[r2SCAN+rVV10] orthorhombic SiSe2 [Ibam], (110) surface, ending in Se over Se and 2 Si, from the bulk band edges: electron affinity (EA) = 3.8 eV
[hybrid DFT (HSE06)] (001) tetragonal Hf₂Pd₂InBi surface [I-42d, No. 122], outermost layer Hf₂InBi, subsurface 2 Pd, from the bulk band edges: electron affinity (EA) = 3.8 eV
[r2SCAN+rVV10] C12H6Li2O4 [P21/c], (102) surface, ending in 2 H over O, from the bulk band edges: electron affinity (EA) = 3.3 eV
[DFT (r2SCAN)] (100) orthorhombic AgHg₂BS₄ surface [Pmn2₁, No. 31], outermost layer S, subsurface Hg, from the bulk band edges: electron affinity (EA) = 4.9 eV
[hybrid DFT (HSE06)] (0001) hexagonal Sr₂CuAgAs₂ surface [P-6m2, No. 187], outermost layer half a plane of Sr, subsurface CuAs, from the bulk band edges (remark: The ionisation energy lies outside the usual range, so it may be wrong): electron affinity (EA) = 0.8 eV
[DFT (r2SCAN)] švenekite (calcium dihydrogen arsenate), (01-1)-oriented surface, outermost layer H (out of HO), subsurface O (out of HO), O, half a plane of H, As, H (out of HO), O, O (out of HO) and O, from the bulk band edges: electron affinity (EA) = 2.7 eV
[hybrid DFT (HSE06)] CuAlTe2 [Pm], (001) surface, ending in Te over CuAl, from the bulk band edges: electron affinity (EA) = 3.4 eV
[hybrid DFT (HSE06)] (110) monoclinic MgSnAsP surface [Cc, No. 9], outermost layer half a plane of As, subsurface Mg, As and Sn, from the bulk band edges: electron affinity (EA) = 3.2 eV
[DFT (r2SCAN)] hocartite (Ag₂FeSnS₄), (110)-oriented surface, outermost layer FeSnS₂, subsurface Ag₂S₂, from the bulk band edges: electron affinity (EA) = 5.3 eV
[hybrid DFT (HSE06)] Zn2AlO2N [Cmc21], (100) surface, ending in ZnO over AlN, from the bulk band edges: electron affinity (EA) = 3.2 eV
[r2SCAN+rVV10] Mg2Cd2Te3Se [C2], (101) surface, ending in Mg2Cd2Te3Se over Mg2Cd2Te3Se, from the bulk band edges: electron affinity (EA) = 3.9 eV
[DFT (r2SCAN)] (010) β-zinc tetraborate surface, outermost layer O, subsurface 2 B (out of B₂O₄), Zn, 4 O (out of B₂O₄) and 2 O, from the bulk band edges: electron affinity (EA) = 0.4 eV